At the GFN1-xTB (tight binding) level, Ge3Si (P3m1) (-1.5% uniaxial strain along [0001], other dimensions held) shows a lowest zone-centre optic mode frequency (negative when imaginary) of 51.28 cm^-1.
At the r²SCAN level, CSi2 (P3m1, #156) shows a DOS within ~0.2 eV of E_F of 0.180 states/eV per atom.